1. Hf replacing Ga near the interface of an amorphous HfO$_{2}$ layer on amorphous InGa$_{3}$Zn$_{2}$O$_{8}$, a-InGa$_{3}$Zn$_{2}$O$_{8}$ side, 2.8 Å from interface 1, site with 4 O nearest neighbors: TASK (remark: one site in one model; shallow levels aren't counted; includes a wider rearrangement of the stack) stable charge across the gap of amorphous InGa3Zn2O8 1 e